First-principles data

PBEsol predicts that tetragonal Ti-Ni-Pd compound Ti2Ni5Pd (I4/mmm) has a volume of 11.9 Å³ per atom.
PBEsol predicts that orthorhombic V-Fe compound V2Fe (Fmmm) has a volume of 11.9 Å³ per atom.
PBEsol predicts that tetragonal zinc yttrium scandium carbide ZnY2ScC (P4/mmm) has a volume of 20.8 Å³ per atom.
r2SCAN predicts that triclinic CGePbSi8Sn (P1) has a volume of 20.6 Å³ per atom.
LDA predicts that orthorhombic AsGeMgP (I212121) has a volume of 22.6 Å³ per atom.
r²SCAN+D3(BJ)+SOC predicts that SrCaCu2Ga2 (P-3m1) has a volume of 21.4 Å³ per atom.
rVV10 gives WSTe (P-6m2) a volume of 22.2 Å³ per atom.
PET-OMAD-S (machine-learned potential) gives Na2SnZrTe4 (P2/m) a volume of 29.7 Å³ per atom.
PBEsol gives tetragonal Mn-Cu-Al compound MnCuAl2 (P4/mmm) a volume of 12.7 Å³ per atom.
HSE06 predicts that monoclinic ruthenium silicide RuSi (P21/c) has a volume of 12.7 Å³ per atom.
r²SCAN+SOC predicts that Pd2Cd5Au (Cmmm) has a volume of 18.1 Å³ per atom.
rMS-RPBEl gives cubic Mg-Ti-Ni compound MgTiNi4 (F-43m) a volume of 12.5 Å³ per atom.
PBEsol gives orthorhombic Cu2S2SiTe (Imm2) (at a pressure of 16 GPa) a volume of 17.0 Å³ per atom.
PET-OMat-S (machine-learned potential) gives tetragonal W-Fe-Ir-Rh compound WFeIrRh (I-4m2) a volume of 14.1 Å³ per atom.
PBEsol gives BaAl2Te2Se2 (Pnc2) a volume of 31.0 Å³ per atom.
AM05 predicts that rhombohedral Al3As2Ga2Sb3 (R3m) (at a pressure of 1.5 GPa) has a volume of 25.9 Å³ per atom.